First-principles data

## sulvanite copper niobium sulfide
HSE06 results
calculated smallest direct gap: 3.11 eV

## infinite-layer SrCuO₂ in P4/mmm, (1 0 1) slab
r2SCAN results
surface energy σ: 1.10 J m-2

## Pb₃TiO₅ in Pmmn
HSE06+D3 results
bulk modulus K at the HSE06 level: 51 GPa
modulus of rigidity from HSE06: 28 GPa
E (HSE06): 72 GPa

## Ti₄Zn₃Al in Pmmm
r2SCAN results
theoretical density: 5.53 g/cc
energy above the lowest-energy combination of other phases: -1 meV/atom
E_coh: 3.65 eV per atom
N(E_F): 0.46 per eV per atom